{"formula": "tungsten at a coherent Σ3 (111)[1-10] twin boundary in face-centered cubic copper", "case": "substituted for Cu, areal solute concentration 6.02 atoms/nm²", "xc": "r2SCAN", "remark": "the solute's site lies off the boundary plane", "shortest W-Cu distance [Å]": 2.53, "Bader charge of the W solute [e]": 0.58, "expansion normal to the boundary, relative to the clean one [Å]": 0.20}